At the evGW0 from r2SCAN level, CaAgAsS3 [P213] shows an Eg^dir (evGW₀) of 4.50 eV.